Calculated properties

Calculations on MnCdSe2 (Cm, #8) (under biaxial strain of -0.8% in the (001) plane) with DFT-LDA yield a net magnetic moment of 0.00 μB per atom. Calculations on CoOs4Hf5 (P4/mmm, #123) (under biaxial strain of -3% in the (001) plane) with AM05 yield a net magnetic moment of 0.09 μB per atom. With HISS, we obtain for Fe2Pd3Ni3 (Pmmm) (-1% biaxial strain in the (001) plane) a net magnetic moment of 1.26 μB per atom. Calculations on Co3Ir (Imm2, #44) with HSE06 hybrid DFT yield a net magnetic moment of 1.71 μB per atom. Calculations on MnRePt6Ni (Fmm2) with r2SCAN meta-GGA (remark: doubtful) yield a net magnetic moment of 0.37 μB per atom. With HISS, we obtain for Au2V (Immm, #71) (remark: not the ground state) a net magnetic moment of 0.93 μB per atom. With DFT-LDA, we obtain for CrBaF6 (Fm-3m, #225) (uud spin arrangement) a net magnetic moment of 0.08 μB per atom. Calculations on Fe3GaSn2 (P6/mmm) with SCAN (remark: not the ground state) yield a net magnetic moment of 1.06 μB per atom. Calculations on MoBiF6 (R-3) with HSE06 hybrid DFT yield a net magnetic moment of 0.38 μB per atom. With r2SCAN meta-GGA, we obtain for Fe6Ga2N (P4/mmm) (+0.8% biaxial strain in the (001) plane) a net magnetic moment of 1.66 μB per atom. Calculations on Sr2Mn2OSe2F2 (I4/mmm) (spins ferromagnetic) with HSE06 hybrid DFT yield a net magnetic moment of 1.11 μB per atom. Calculations on SrOsFeO6 (P-31m) with r2SCAN meta-GGA (remark: not the ground state) yield a net magnetic moment of 0.32 μB per atom. Calculations on nickel tungsten oxide (P2/c, #13) (uniaxial strain ε = +4.5% along [010]) with DFT (PBEsol) yield a net magnetic moment of 0.33 μB per atom. With r2SCAN meta-GGA, we obtain for ZnRh5Co4 (P4/mmm, #123) a net magnetic moment of 1.21 μB per atom. With vdW-DF2, we obtain for Pt3Pd2Co4Fe (Pmm2, #25) (5 GPa) a net magnetic moment of 1.15 μB per atom. Calculations on CoPd2 (Immm) (+2.25% biaxial strain in the (001) plane, other dimensions held) with MS-B86bl yield a net magnetic moment of 0.90 μB per atom.